Calculated properties

Task: estimate the r2SCAN+U result for trigonal BiNiUO₆ in P3̄.
Answer: electron density of states mass 2.7 m_e, effective density of conduction states at 300 K 1.1e+20 per cm³, distance to the next conduction band of its spin 0.01 eV, hole mass 2.8 m_e, hole density of states mass 3.5 m_e and effective density of valence states at 300 K 1.7e+20 per cm³

Task: estimate the r2SCAN meta-GGA result for monoclinic MnHC₂O₃ in P2₁/c.
Answer: electron density of states mass 11 m_e, effective density of conduction states at 300 K 8.6e+20 per cm³, distance to the next conduction band of its spin 0.00 eV, hole mass 3.9 m_e, hole density of states mass 7.1 m_e and effective density of valence states at 300 K 4.8e+20 per cm³

Task: estimate the r2SCAN+rVV10 result for monoclinic C₁₁H₈FN₃O in Pc.
Answer: electron density of states mass 6.4 m_e, effective density of conduction states at 300 K 4.1e+20 per cm³, distance to the next conduction band 0.00 eV, hole mass 4.1 m_e, hole density of states mass 4.4 m_e and effective density of valence states at 300 K 2.3e+20 per cm³

Task: estimate the r2SCAN+rVV10 result for triclinic C₁₄H₁₂CuN₆O₂S₂ in P1̄.
Answer: electron density of states mass 16 m_e, effective density of conduction states at 300 K 1.6e+21 per cm³, distance to the next conduction band of its spin 0.60 eV, distance to the conduction bottom of the other spin 0.58 eV, hole mass 32 m_e and hole density of states mass 11 m_e

Task: estimate the r2SCAN meta-GGA result for trigonal K₃HgZn₂F₉ in P3̄m1.
Answer: electron density of states mass 0.53 m_e, effective density of conduction states at 300 K 9.7e+18 per cm³, distance to the next conduction band 3.54 eV, hole mass 1.1 m_e, hole density of states mass 7.5 m_e and effective density of valence states at 300 K 5.2e+20 per cm³

Q: What does r2SCAN+rVV10 give for monoclinic C₁₂H₁₀AgN₃O₅ in C2?
A: The electron density of states mass is 8.6 m_e, the effective density of conduction states at 300 K is 6.3e+20 per cm³, the distance to the next conduction band is 0.00 eV, the hole mass is 7.6 m_e, the hole density of states mass is 7.9 m_e and the effective density of valence states at 300 K is 5.6e+20 per cm³.

Task: estimate the r2SCAN meta-GGA result for monoclinic Ga₂(HPO₃)₃·4H₂O in P2₁.
Answer: electron density of states mass 1.5 m_e, effective density of conduction states at 300 K 4.8e+19 per cm³, distance to the next conduction band 0.66 eV, hole mass 30 m_e, hole density of states mass 20 m_e and effective density of valence states at 300 K 2.3e+21 per cm³

Q: What does r2SCAN+rVV10 give for Mg(ClO4)2·4H2O in C2/m?
A: The electron density of states mass is 0.57 m_e, the effective density of conduction states at 300 K is 1.1e+19 per cm³, the distance to the next conduction band is 1.49 eV, the hole mass is 6.2 m_e, the hole density of states mass is 5.6 m_e and the effective density of valence states at 300 K is 3.4e+20 per cm³.

Task: estimate the r2SCAN meta-GGA result for triclinic Na₂AgHgF₈ in P1̄.
Answer: electron density of states mass 11 m_e, effective density of conduction states at 300 K 9.2e+20 per cm³, distance to the next conduction band of its spin 0.46 eV, distance to the conduction bottom of the other spin 0.49 eV, hole mass 20 m_e and hole density of states mass 14 m_e

Task: estimate the r2SCAN meta-GGA result for SrBe2F6 in C2/c.
Answer: electron density of states mass 0.58 m_e, effective density of conduction states at 300 K 1.1e+19 per cm³, distance to the next conduction band 1.60 eV, hole mass 6.0 m_e, hole density of states mass 10 m_e and effective density of valence states at 300 K 8.4e+20 per cm³

Q: What does r2SCAN+rVV10 give for C5H5CuIN3O2 in P21/c?
A: The electron density of states mass is 17 m_e, the effective density of conduction states at 300 K is 1.8e+21 per cm³, the distance to the next conduction band is 0.00 eV, the hole mass is 1.0 m_e, the hole density of states mass is 1.9 m_e and the effective density of valence states at 300 K is 6.7e+19 per cm³.

Q: What does r2SCAN+rVV10 give for rhombohedral Ba₂NBr in R3m?
A: The electron density of states mass is 1.6 m_e, the effective density of conduction states at 300 K is 5.1e+19 per cm³, the distance to the next conduction band is 1.77 eV, the hole mass is 5.9 m_e, the hole density of states mass is 19 m_e and the effective density of valence states at 300 K is 2.1e+21 per cm³.